{"compound": "amorphous InGaZnO4 (cooled at 3 K/ps)", "system": "Zn atom (neighbours O at 2.03, 2.06, 2.10, 2.13 and 2.22 Å; H at 1.83 Å; nearest metal Ga at 2.86 Å; 1.83 Å from the defect) at interstitial H (charge 0; as H on metal; nearest metals Zn at 1.7 Å, Zn at 1.8 Å, Ga at 2.9 Å, Zn at 3.4 Å and Zn at 3.5 Å)", "method": "HSE06 on r2SCAN geometries", "remark": "a learned potential made the glass; the isotropic part lacks core polarization; this form is never the stable one in HSE06", "⁶⁷Zn isotropic hyperfine parameter A_iso [MHz]": -36.5, "smallest-magnitude principal component of the zinc-67 hyperfine interaction [MHz]": -22.4, "principal value of A(⁶⁷Zn) with the second-largest magnitude [MHz]": -42.1, "⁶⁷Zn hyperfine coupling Azz (largest-magnitude principal value) [MHz]": -45.2}
{"compound": "amorphous Ga-Zn-O with Ga:Zn = 1:1", "system": "Zn atom (neighbours O at 1.93, 1.95, 1.95 and 2.11 Å; nearest metal Zn at 2.75 Å; 3.79 Å from the defect) at an O vacancy (charge +1; the missing O was bonded to 1 Ga and 2 Zn; nearest metals Ga at 1.6 Å, Zn at 1.8 Å, Zn at 2.3 Å, Ga at 3.1 Å and Ga at 3.5 Å)", "method": "HSE06 on r2SCAN geometries", "remark": "not checked against measurements; a learned potential made the glass; the isotropic part lacks core polarization; this form is never the stable one in HSE06", "⁶⁷Zn isotropic hyperfine parameter A_iso [MHz]": -3.9, "smallest-magnitude principal component of the zinc-67 hyperfine interaction [MHz]": -3.6, "principal value of A(⁶⁷Zn) with the second-largest magnitude [MHz]": -3.9, "⁶⁷Zn hyperfine coupling Azz (largest-magnitude principal value) [MHz]": -4.1}
{"compound": "amorphous Ga-Zn-O with Ga:Zn = 1:2", "system": "Zn atom (neighbours O at 1.94, 1.99, 2.02 and 2.07 Å; nearest metal Ga at 3.00 Å; 3.81 Å from the defect) at interstitial H (charge 0; as H on metal; nearest metals Zn at 1.7 Å, Zn at 1.9 Å, Ga at 2.9 Å, Zn at 3.6 Å and Ga at 3.7 Å)", "method": "HSE06 on r2SCAN geometries", "remark": "a learned potential made the glass; the structure isn't a minimum in HSE06; the isotropic part lacks core polarization; this form is never the stable one in HSE06", "⁶⁷Zn isotropic hyperfine parameter A_iso [MHz]": -5.4, "smallest-magnitude principal component of the zinc-67 hyperfine interaction [MHz]": -4.5, "principal value of A(⁶⁷Zn) with the second-largest magnitude [MHz]": -5.6, "⁶⁷Zn hyperfine coupling Azz (largest-magnitude principal value) [MHz]": -6.0}
{"compound": "a-In–Ga–Zn–O with cation ratio In:Ga:Zn = 1:3:6", "system": "Zn atom (neighbours O at 1.94, 1.95 and 1.96 Å; H at 1.75 Å; nearest metal Ga at 2.88 Å; 1.75 Å from the defect) at interstitial H (charge 0; as H on metal; nearest metals Zn at 1.7 Å, Zn at 1.7 Å, Ga at 2.8 Å, Zn at 2.8 Å and Zn at 3.1 Å)", "method": "HSE06 on r2SCAN geometries", "remark": "a learned potential made the glass; the structure isn't a minimum in HSE06; the isotropic part lacks core polarization; this form is never the stable one in HSE06", "⁶⁷Zn isotropic hyperfine parameter A_iso [MHz]": -28.4, "smallest-magnitude principal component of the zinc-67 hyperfine interaction [MHz]": -11.7, "principal value of A(⁶⁷Zn) with the second-largest magnitude [MHz]": -36.5, "⁶⁷Zn hyperfine coupling Azz (largest-magnitude principal value) [MHz]": -37.2}
{"compound": "amorphous Ga-Zn oxide (Ga:Zn = 1:5)", "system": "Zn atom (neighbours O at 1.90, 2.01, 2.02 and 2.13 Å; nearest metal Zn at 2.85 Å; 3.02 Å from the defect) at an O vacancy (charge +1; the missing O was bonded to 2 Ga and 1 Zn; nearest metals Ga at 1.6 Å, Zn at 2.0 Å, Ga at 2.9 Å, Zn at 3.0 Å and Ga at 3.4 Å)", "method": "LAK on r2SCAN geometries", "remark": "not checked against measurements; a learned potential made the glass; the isotropic part lacks core polarization; this form is never the stable one in HSE06", "⁶⁷Zn isotropic hyperfine parameter A_iso [MHz]": -9.1, "smallest-magnitude principal component of the zinc-67 hyperfine interaction [MHz]": -8.1, "principal value of A(⁶⁷Zn) with the second-largest magnitude [MHz]": -9.4, "⁶⁷Zn hyperfine coupling Azz (largest-magnitude principal value) [MHz]": -9.8}
{"compound": "amorphous In-Ga-Zn oxide (In:Ga:Zn = 5:1:6)", "system": "Zn atom (neighbours O at 1.91, 1.91 and 2.05 Å; nearest metal Zn at 2.87 Å; 1.92 Å from the defect) with the most spin in its sphere at an O vacancy (charge +1; the missing O was bonded to 1 In and 2 Zn; nearest metals Zn at 1.9 Å, Zn at 1.9 Å, In at 2.3 Å, Zn at 2.8 Å and Zn at 3.1 Å)", "method": "LAK on r2SCAN geometries", "remark": "not checked against measurements; a learned potential made the glass; it may ionize in a larger cell; the isotropic part lacks core polarization; this form is never the stable one in HSE06", "⁶⁷Zn isotropic hyperfine parameter A_iso [MHz]": 153, "smallest-magnitude principal component of the zinc-67 hyperfine interaction [MHz]": 142, "principal value of A(⁶⁷Zn) with the second-largest magnitude [MHz]": 147, "⁶⁷Zn hyperfine coupling Azz (largest-magnitude principal value) [MHz]": 170}
{"compound": "amorphous In-Zn-O with In:Zn = 1:3", "system": "Zn atom (neighbours O at 1.97, 2.02, 2.03 and 2.05 Å; H at 1.71 Å; nearest metal Zn at 2.79 Å; 1.71 Å from the defect) at interstitial H (charge 0; as H on metal; nearest metals Zn at 1.7 Å, Zn at 2.1 Å, Zn at 2.5 Å, Zn at 2.8 Å and Zn at 3.1 Å)", "method": "HSE06 on r2SCAN geometries", "remark": "a learned potential made the glass; the structure isn't a minimum in HSE06; the isotropic part lacks core polarization; this form is never the stable one in HSE06", "⁶⁷Zn isotropic hyperfine parameter A_iso [MHz]": -41.2, "smallest-magnitude principal component of the zinc-67 hyperfine interaction [MHz]": -19.2, "principal value of A(⁶⁷Zn) with the second-largest magnitude [MHz]": -44.7, "⁶⁷Zn hyperfine coupling Azz (largest-magnitude principal value) [MHz]": -59.7}
{"compound": "a-In–Ga–Zn–O with cation ratio In:Ga:Zn = 3:1:1", "system": "Zn atom (neighbours O at 2.03, 2.03, 2.04 and 2.09 Å; nearest metal Zn at 3.14 Å; 4.59 Å from the defect) at an O vacancy (charge +1; the missing O was bonded to 2 In and 1 Ga; nearest metals Ga at 1.8 Å, In at 2.0 Å, In at 2.9 Å, In at 3.3 Å and Zn at 3.3 Å)", "method": "r2SCAN", "remark": "not checked against measurements; a learned potential made the glass; the isotropic part lacks core polarization; this form is never the stable one in HSE06", "⁶⁷Zn isotropic hyperfine parameter A_iso [MHz]": 41.6, "smallest-magnitude principal component of the zinc-67 hyperfine interaction [MHz]": 40.1, "principal value of A(⁶⁷Zn) with the second-largest magnitude [MHz]": 40.5, "⁶⁷Zn hyperfine coupling Azz (largest-magnitude principal value) [MHz]": 44.3}